In3AgP2Te2 in P-4m2
functional: r2SCAN+rVV10
theoretical density: 5.47 g/cm^3
E_compound − E_competing phases: 25 meV/atom
crystal binding energy relative to isolated atoms: 3.22 eV atom⁻¹

LuMg2Cr3S8 in R-3m, (01-12) surface
functional: r2SCAN
ionization potential: 5.93 eV

(310)-oriented IrZr4 surface in I4/m
functional: r2SCAN
vacuum work function: 4.06 eV

Mn2V3O8 in Pca21
functional: r2SCAN+U
maximum on-site magnetic moment: 4.10 Bohr magnetons
saturation magnetic polarisation Js: 1.05 T
ferromagnetic stabilization energy relative to the lowest competing magnetic order: 1 meV per magnetic atom

inverse Heusler CoMn2Si in F-43m
functional: r2SCAN
E_form: -0.32 eV atom⁻¹

gadolinium(III) oxide in Ia-3
functional: r2SCAN
remark: the magnetic order is undecided
total magnetic moment per atom: 0.00 μB per atom

Cs2Ba2O3 in P21/c
functional: r2SCAN
K0: 32 GPa

AlGaSeS2 in Cmc21
functional: HSE06+D3
E_form: -0.98 eV atom⁻¹